Calculated properties

A Zn atom (bonded to 3 O and 1 H; to 4 O without the defect; 1.72 Å from the defect) at an O vacancy holding two H (charge +2; as one H on metal and a hydroxyl; the missing O was bonded to 1 Ga and 3 Zn; nearest metals Zn at 1.8 Å, Zn at 1.9 Å, Zn at 2.7 Å, Ga at 3.1 Å and In at 3.4 Å) in InGaZnO₄ with an amorphous structure was studied in LAK on r2SCAN geometries (remark: such values missed their lab check; a learned potential made the glass), where its quadrupole coupling C_Q of ⁶⁷Zn equals -16.0 MHz.